Computed values

Pt<sub>7</sub>Ti (I4/mmm) by SG4 (remark: doubtful: it includes the strain energy of another functional's geometry) => formation energy from the elements -0.47 eV/atom
LuAg2O4 (I41/a) by SevenNet-0 (machine-learned potential) => formation energy from the elements -1.37 eV/atom
Pd2Au8Ag (C2/m) by SG4 (remark: doubtful: it includes the strain energy of another functional's geometry) => formation energy from the elements -0.06 eV/atom
hafnium indium carbide (Hf<sub>2</sub>InC) (R3m) by r2SCAN-L (remark: doubtful: it includes the strain energy of another functional's geometry) => formation energy from the elements -0.76 eV/atom
Rh<sub>6</sub>ZrSc<sub>5</sub> (Cmmm) by r2SCAN+rVV10 => formation energy from the elements -1.04 eV/atom
Rb5AgO2S (P4/mmm) by MACE-MPA-0 (machine-learned potential) => formation energy from the elements -1.00 eV/atom
V3Au2 (I4/mmm) by PBEsol => formation energy from the elements -0.10 eV/atom
K3Ag3As2 (R-3m) by HSE06 => formation energy from the elements -0.41 eV/atom
Ni<sub>5</sub>Sc<sub>4</sub>Ca (P4/mmm) by r2SCAN => formation energy from the elements -0.38 eV/atom
AlCdAsSe (R3m) by r2SCAN => formation energy from the elements -0.68 eV/atom
magnesium orthostannate (Mg<sub>2</sub>SnO<sub>4</sub>) (Pbam) by PBEsol => formation energy from the elements -2.31 eV/atom
PbMn<sub>4</sub>Sc<sub>4</sub>Si<sub>3</sub> (I4mm) by PBEsol => formation energy from the elements -0.47 eV/atom